Computed values

At the r2SCAN+rVV10 level, the (110) facet of PtPb$_{3}$Bi in P4$_{2}$/mnm (terminated by Bi over 4 Pb) shows a γ$_{surf}$ of 0.4 J/m^2. At the r2SCAN meta-GGA level, the (001) facet of La$_{2}$Ru$_{2}$Ga$_{3}$ in P$\bar{1}$ (terminated by a half-occupied layer of Ga over Ru) shows a surface relaxation Δz of the outer Ga atoms (relative to the slab center, outward positive) of -0.28 Å.